{"formula": "LaBi (100) [Fm-3m]/Cu (100) [Fm-3m] interface, lattice match 2", "xc": "r2SCAN+rVV10", "work of separation [J/m²]": 1.68, "shortest distance across [Å]": 2.66, "contact potential [eV]": -0.816}
{"formula": "La2O3 (0001) [P-3m1]/Sm2O2S (0001) [P-3m1] interface", "xc": "r2SCAN+rVV10", "work of separation [J/m²]": 2.18, "shortest distance across [Å]": 2.35, "interface dipole [eV]": -0.488}
{"formula": "Re on Ga2AsSb (001)", "xc": "r2SCAN with HSE06 band edges", "remark": "this method failed a lab check: a barrier's change between two contacts on one III–V crystal; this method failed a lab check: a barrier's change between two nitrides or other such compounds on Si or Ge", "electron barrier [eV]": 0.131, "hole barrier [eV]": 0.280}
{"formula": "TiO2 (101) [I41/amd] on top of OsP2 (001) [Pnnm]", "xc": "r2SCAN+rVV10 with HSE06 band edges", "valence offset (film less substrate) [eV]": -3.06, "conduction offset (film less substrate) [eV]": -0.848}
{"formula": "Cu2HgGeS4 (110) [I-42m] on top of ScTaO4 (110) [P2/c]", "xc": "r2SCAN+rVV10 with HSE06 band edges", "valence offset (film less substrate) [eV]": 2.56, "conduction offset (film less substrate) [eV]": -2.15}
{"formula": "Cmcm TaB(010) on P42/mnm TiO2(100)", "xc": "r2SCAN+rVV10", "shortest distance across [Å]": 1.95, "interface dipole [eV]": -1.00}
{"formula": "InBr (010) [Cmcm]/CaS (100) [Fm-3m] interface", "xc": "r2SCAN+rVV10", "work of separation [J/m²]": 0.334, "shortest distance across [Å]": 3.16, "interface dipole [eV]": 0.166}
{"formula": "Sb2S3 (100) [Pnma]/SiGe (110) [F-43m] interface", "xc": "r2SCAN+rVV10", "work of separation [J/m²]": 0.983, "shortest distance across [Å]": 2.17, "interface dipole [eV]": -0.602}
{"formula": "P42/mnm V8N(100) on R-3c LaAlO3(11-20)", "xc": "r2SCAN+rVV10", "shortest distance across [Å]": 1.97, "interface dipole [eV]": 1.52}
{"formula": "LuNiAl(21-30) surface", "sg": "P-62m, hexagonal", "case": "spin-unpolarized", "xc": "DFT (r2SCAN)", "surface energy [J/m²]": 1.69}
{"formula": "TlInSe2 (211) [I4/mcm]/Ga2O3 (100) [C2/m] interface", "xc": "r2SCAN+rVV10", "work of separation [J/m²]": 0.470, "shortest distance across [Å]": 2.28, "interface dipole [eV]": 0.262}
{"formula": "CaF2 (111) [Fm-3m]/BP (111)B [F-43m] interface", "xc": "r2SCAN+rVV10", "work of separation [J/m²]": 0.221, "shortest distance across [Å]": 2.40, "interface dipole [eV]": -0.443}
{"formula": "Pt3Sn (111)/1L SnS", "xc": "r2SCAN+rVV10", "remark": "the sheet didn't stay whole", "unrelaxed work of separation [J/m²]": 1.85, "spacing [Å]": 2.46, "work function of the contact [eV]": 5.21, "change of vacuum level on adding the sheet [eV]": -0.978}
{"formula": "PrMg (100) [Pm-3m] on a PbSe (100) [Fm-3m] substrate", "xc": "r2SCAN+rVV10 with HSE06 band edges", "remark": "this method failed a lab check: a barrier's change between two metals on one substrate; 4f levels left out", "hole barrier [eV]": 0.474}
{"formula": "Y2C (10-14) [R-3m] on a CdO (100) [Fm-3m] substrate", "xc": "r2SCAN+rVV10 with HSE06 band edges", "remark": "this method failed a lab check: a barrier's change between two metals on one substrate", "electron barrier [eV]": -1.44, "hole barrier [eV]": 2.32}
{"formula": "Nb2Mo(213) surface", "sg": "I4/mmm, tetragonal", "xc": "DFT (r2SCAN)", "surface energy [J/m²]": 2.82}
{"formula": "Pb (111)/LaAlO3 (11−20) (rhombohedral perovskite type) stack", "xc": "r2SCAN+rVV10 with HSE06 band edges", "electron barrier [eV]": 1.49}
{"formula": "MoP (0001) [P-6m2] on a CuAlO2 (10-10) [P63/mmc] substrate", "xc": "r2SCAN+rVV10 with HSE06 band edges", "remark": "this method failed a lab check: a barrier's change between two metals on one substrate", "electron barrier [eV]": 1.97, "hole barrier [eV]": 1.53}
{"formula": "P63/mmc K3Sb(0001) on Fd-3m Ge(111)", "xc": "r2SCAN+rVV10 with HSE06 band edges", "valence offset (film less substrate) [eV]": -0.568, "conduction offset (film less substrate) [eV]": -0.370}
{"formula": "Hf5Ge3 (0001) [P63/mcm]/Be2C (111) [Fm-3m] interface", "xc": "r2SCAN+rVV10", "shortest distance across [Å]": 2.12, "interface dipole [eV]": 0.302}
{"formula": "Cr (110)/BeO (10−10) (wurtzite type) stack", "xc": "r2SCAN+rVV10", "spacing [Å]": 2.03}
{"formula": "CaSnO3 (010) [Pnma] on top of TiO2 (112) [I41/amd]", "xc": "r2SCAN+rVV10 with HSE06 band edges", "valence offset (film less substrate) [eV]": 0.515, "conduction offset (film less substrate) [eV]": 1.13}
{"formula": "Co (10-10)/1L HfS2", "xc": "r2SCAN+rVV10", "unrelaxed work of separation [J/m²]": 1.41, "spacing [Å]": 1.70, "work function of the contact [eV]": 4.84, "change of vacuum level on adding the sheet [eV]": 0.149}
{"formula": "RuY/a-ZrO2", "xc": "DFT (r2SCAN)", "remark": "a learned potential made the glass", "work function of the parted electrode [eV]": 3.09, "unrelaxed work of separation [J/m²]": 3.76}